At the RPBE + Boltzmann transport with electron-phonon scattering level, orthorhombic La-Au compound LaAu in Cmcm, No. 63 (axes a < c < b) (remark: the same calculation in r2SCAN missed its lab check on Hall coefficients for a constant mean free path) shows an ordinary weak-field Hall coefficient at 295 K (negative if electron-like) (field along a) of -3.02 ×10⁻¹⁰ m³/C, an ordinary weak-field Hall coefficient at 295 K (negative if electron-like) (field along b) of -3.46 ×10⁻¹⁰ m³/C, an ordinary weak-field Hall coefficient at 295 K (negative if electron-like) (field along c) of -2.91 ×10⁻¹⁰ m³/C, an ordinary weak-field Hall coefficient at 295 K (negative if electron-like) (averaged over directions) of -3.13 ×10⁻¹⁰ m³/C and a phonon-limited Hall mobility at 295 K (from the means over directions) of 12 cm²/(V s).
According to ωB97M-V//ωB97X-D3(BJ), the breakup of the free negative ion WOCl<sub>4</sub>⁻ into WCl<sub>4</sub>⁻ and O fragments (remark: not checked against measurements; unsure, as CCSD(T) disagrees) has a dissociation energy at 0 K of 7.37 eV.
According to vdW-DF2, TMA/RuO<sub>2</sub>(110) (clean surface) (coverage 0.85 per nm², intact) (remark: the same calculation in r2SCAN+rVV10 missed its lab check; counts from the monomer, though the vapour can be largely dimers; at best metastable, as a reacted form is lower in r2SCAN+rVV10) has an adsorption energy (negative if bound) of -1.60 eV.
At the LAK on r2SCAN geometries level, an O atom (bonded to 1 In, 1 Ga and 1 Zn at 1.88 to 2.25 Å) in a-InGaZnO<sub>4</sub> at a low density of 4.75 g/cm³ (defect-free, quenched sample 3) (remark: such values missed their lab check; a learned potential made the glass) shows a quadrupole coupling C_Q of ¹⁷O of 3.57 MHz.
According to r2SCAN+rVV10, amorphous Al<sub>2</sub>O<sub>3</sub> bearing 7.2 OH per nm², with adsorbed Si<sub>2</sub>Cl<sub>6</sub> (coverage 0.90 per nm², intact) (remark: one small patch, and a learned potential made the glass; the surface is metastable, as it has a lower form; a bond of the surface opens) has a shortest bond from adsorbate Si to surface O of 1.74 Å, a shortest hydrogen bond (O-H···Cl, from the surface's H to the acceptor) of 2.56 Å, a largest change in Si-Cl bond length on adsorption of 0.199 Å and a largest change in Si-Si bond length on adsorption of 0.040 Å.
According to harmonic transition-state theory on RPBE//rev-vdW-DF2, the reaction Ru(EtCp)(dmpd)* → Ru(EtCp)* + dmpd* on Ru(0001) precovered with 0.6 dmpd per nm² (1.59 nm² cell, dmpd: 2,4-dimethylpentadienyl) (remark: the path may rise further; only an estimate, as no saddle converged; may be too fast, as any rise to the separated fragments isn't counted; further bonds break past the saddle; the reactant is unbound in this method, so this means little) has a log10 of the forward rate constant in s⁻¹ (200 °C) of -1.5, a log10 of the forward rate constant in s⁻¹ (300 °C) of 0.8 and a log10 of the forward rate constant in s⁻¹ (400 °C) of 2.4.
According to rev-vdW-DF2, *AlCl₃ + *CuI → *AlCl₃I + *Cu on Al-terminated θ-phase CuAl₂(001) has a Cu-I distance in the transition state (breaking bond) of 3.31 Å, a Al-I distance in the transition state (forming bond) of 3.09 Å, a magnitude of the transition state's imaginary frequency (rigid slab) of 17 cm-1, a net Bader charge on the adsorbate in the transition state of -2.53 e and a zero-point correction to the forward barrier of 0.00 eV.
At the r2SCAN level, orthorhombic zirconium aluminum nitride Zr<sub>3</sub>AlN in Cmcm, No. 63 (r2SCAN structure, axes a < c < b) shows a product ρλ of resistivity and mean free path (constant mean free path, along a) of 8.42 ×10⁻¹⁶ Ω m², a product ρλ of resistivity and mean free path (constant mean free path, along b) of 54.6 ×10⁻¹⁶ Ω m², a product ρλ of resistivity and mean free path (constant mean free path, along c) of 19.1 ×10⁻¹⁶ Ω m² and a product ρλ of resistivity and mean free path (constant mean free path, from the conductivity's mean over directions) of 15.8 ×10⁻¹⁶ Ω m².
At the r2SCAN+rVV10 level, the reaction HF(g) → HF(surface, split or whole) on initially bare monoclinic ZrO2(-111), after adsorbing 3.0 HF per nm² (1.33 nm² cell) (remark: not checked against measurements; a rebuilt layer, which a real surface needn't reach) shows a mean reaction energy (from zero up to this coverage) of -2.01 eV and a mean reaction energy (from 1.5 per nm² up to this coverage) of -1.88 eV.
According to LDA, wurtzite AlN alloyed with Gd at 33.3% of the cation sites ((0001) film at 0% biaxial strain, one quasi-random Al32Gd16N48 cell) (remark: not checked against measurements) has a lattice constant a of 3.327 Å and a lattice constant c of 5.176 Å.
At the r2SCAN+rVV10 level, AlN(10-10), with one OH on each top Al and one H on each top N, after adsorbing 6.5 HCl per nm² (0.93 nm² cell) (remark: a rebuilt layer, which a real surface needn't reach; the starting surface has a lower form) shows a mean Bader charge before the modification (lifted surface N bonded to 2 H of the added atoms) of -2.09 e and a mean Bader charge after the modification (lifted surface N bonded to 2 H of the added atoms) of -1.11 e.
According to PBE0-D3(BJ)/SMD//B3LYP-D4, HF-induced Ge-Ge bond breaking in Ge(GeH<sub>3</sub>)<sub>2</sub>(OH)-GeH<sub>3</sub> (a germanium cluster model) in water (3 further explicit waters, etchant at 1 mol/L, direct path with no adduct) (remark: this method missed its lab check; the change with temperature is unreliable; ωB97M-V's barriers for Ge and SiGe are far above those from measured etch rates) has a log10 of the Eyring rate per bond in s⁻¹ (80 °C, 1 mol/L of etchant) of -9.0.